AlGaN₂Zr₆ [Amm2, #38] was studied in r²SCAN, where its D(E) averaged from about 0.4 eV below to about 0.4 eV above E_F equals 0.544 states/eV per atom and its mixing energy relative to Zr₃AlN and Zr₃GaN in the Cmcm structure equals 0.070 meV atom⁻¹.

A neutral vacancy on the In sublattice (site 3 of 3) in CsIn₅S₈ [C2/m, #12] (42-atom cell) was studied in r²SCAN, where its mean outward relaxation of the nearest neighbours around the defect equals -0.325 Å and its maximum host-atom displacement equals 2.068 Å.

Within BEEF-vdW, Al₂Pd₈Sb [C2/m, #12] is found to have a D(E) averaged from about 0.4 eV below to about 0.4 eV above E_F of 0.403 states/eV per atom.

A neutral Sn-on-In antisite (6-fold site) in GeIn₄Se₈Sn [R3m, #160] (28-atom cell) was studied in HSE, where its D(E) averaged from about 0.4 eV below to about 0.4 eV above E_F equals 0.172 states/eV per atom.